1. ZnTiSc2C [P4/mmm]: HSE06 hybrid DFT B0 118 GPa
2. Ru2Nb [I4/mmm]: DFT (PBEsol) B0 266 GPa
3. K5PS [P4/mmm]: SOGGA B0 19 GPa
4. ZnCd3C4N8 [R-3m]: DFT (PBEsol) B0 103 GPa